First-principles data

[rev-vdW-DF2] adsorbed Ta(HBr)(NH₂) species on the N-terminated (101̄1) facet of ε-phase TaN: shortest Ta–N bond length between adsorbate and surface = 1.99 Å, shortest Ta_ads–Ta_surf distance = 2.82 Å, shortest N–Ta bond length between adsorbate and surface = 2.41 Å, d(Ta–Br) in the adsorbate = 2.69 Å, d(Br–H) in the adsorbate = 1.51 Å, d(Ta–N) in the adsorbate = 2.09 Å